Simulation summary

W3Mo3Co7 [R3m, rhombohedral], +1% [0001] uniaxial strain by PET-OMat-S (machine-learned potential) -> energy relative to the unstrained cell 1.536 meV/atom, uniaxial stress, positive in tension 3.800 GPa
WAsBr, isolated sheet, both in-plane lattice constants changed by +1% by rev-vdW-DF2 -> energy relative to the unstrained cell 2.418 meV/atom, mean in-plane stress, positive in tension 1.005 N/m
ordered Cd0.2Hg0.8S [R3m, rhombohedral], biaxial ε∥ = -2.4%, (0001) plane by Stillinger-Weber (force field) -> energy relative to the unstrained cell 11.01 meV/atom, mean in-plane stress, positive in tension -2.997 GPa
HfZr2TiO8 [I-42m, tetragonal], -1.5% [100] uniaxial strain by SevenNet-l3i5+D3(BJ) (machine-learned potential) -> energy relative to the unstrained cell 2.145 meV/atom, uniaxial stress, positive in tension -4.051 GPa
CdSnS3, isolated sheet, both in-plane lattice constants changed by +1.5% by PET-OMAD-S (machine-learned potential) -> energy relative to the unstrained cell 2.924 meV/atom, mean in-plane stress, positive in tension 1.206 N/m
Bi6Te5Se [P3m1, trigonal], (0001) plane strained biaxially by -3%, remaining dimensions unchanged by GFN1-xTB (tight binding) -> energy relative to the unstrained cell 28.89 meV/atom, mean in-plane stress, positive in tension -5.512 GPa
B1 LiCl, biaxial ε∥ = +1%, (110) plane by DFT-LDA -> energy relative to the unstrained cell 0.824 meV/atom, mean in-plane stress, positive in tension 0.847 GPa
wurtzite GaSb, biaxial ε∥ = -2%, (10-10) plane by GGA-PBEsol -> energy relative to the unstrained cell 8.071 meV/atom, mean in-plane stress, positive in tension -2.280 GPa
BaSrZr2O6 [Fm-3m], +3.38% shear strain between [110] and [001] by optB88-vdW -> energy relative to the unstrained cell 4.462 meV/atom, shear stress 2.857 GPa
Cd2SSe [Cm], +0.5% biaxial strain in the (100) plane by Stillinger-Weber (force field) -> energy relative to the unstrained cell 0.462 meV/atom, mean in-plane stress, positive in tension 0.567 GPa
ZrSn3Se8 [P-3m1, trigonal], +3% [1-100] uniaxial strain by SevenNet-l3i5+D3(BJ) (machine-learned potential) -> energy relative to the unstrained cell 4.558 meV/atom, uniaxial stress, positive in tension 1.893 GPa
La2Y2Lu2O9 [P3m1], +2.4% uniaxial strain along [0001], other dimensions held by GGA-PBE -> energy relative to the unstrained cell 3.985 meV/atom, uniaxial stress, positive in tension 3.611 GPa
GeSiCSn [Pmn2_1, orthorhombic], +3% [100] uniaxial strain by GGA-PBEsol (remark: doubtful) -> energy relative to the unstrained cell 6.207 meV/atom
Ga2TiO5 [C2/c, monoclinic], -0.8% [010] uniaxial strain by GFN1-xTB (tight binding) -> energy relative to the unstrained cell 0.412 meV/atom, uniaxial stress, positive in tension -1.648 GPa
ordered Ge0.75Si0.25 [P3m1, trigonal], biaxial ε∥ = +2.4%, (0001) plane by r²SCAN (remark: doubtful) -> energy relative to the unstrained cell 14.75 meV/atom
InGaAsSb [Pmm2, orthorhombic], +1.2% [100] uniaxial strain by DFT-LDA -> energy relative to the unstrained cell 0.955 meV/atom, uniaxial stress, positive in tension 0.902 GPa
InGaAlP3 [P3m1, trigonal], applied [0001]–[11-20] shear of +1.5% by GFN1-xTB (tight binding) -> energy relative to the unstrained cell 0.468 meV/atom, shear stress 0.431 GPa
wurtzite CdS [P63mc], +2.4% biaxial strain in the (0001) plane by GGA-PBEsol -> energy relative to the unstrained cell 7.674 meV/atom, mean in-plane stress, positive in tension 2.188 GPa
Cd3SSeTe [Imm2, orthorhombic], (001) plane strained biaxially by +2%, remaining dimensions unchanged by Stillinger-Weber (force field) -> energy relative to the unstrained cell 7.829 meV/atom, mean in-plane stress, positive in tension 2.126 GPa
MgPb [P4/mmm], +2.4% biaxial strain in the (001) plane by r2SCAN+D3(BJ) (remark: doubtful) -> energy relative to the unstrained cell 6.425 meV/atom
wurtzite CdTe [P6_3mc, hexagonal], biaxial ε∥ = -1%, (11-20) plane by GGA-PBEsol -> energy relative to the unstrained cell 1.500 meV/atom, mean in-plane stress, positive in tension -0.609 GPa
Ni6GaSn [P-6m2, hexagonal], biaxial ε∥ = +3.6%, (0001) plane by SevenNet-l3i5 (machine-learned potential) -> energy relative to the unstrained cell 22.90 meV/atom, mean in-plane stress, positive in tension 7.539 GPa
BeZnSnGeP4 [I-4, tetragonal], applied [001]–[110] shear of +2.25% by SevenNet-0+D3(BJ) (machine-learned potential) -> energy relative to the unstrained cell 1.025 meV/atom, shear stress 0.762 GPa
wurtzite MgO, -1.6% [1-100] uniaxial strain by PBE+D3(BJ) -> energy relative to the unstrained cell 1.093 meV/atom, uniaxial stress, positive in tension -1.694 GPa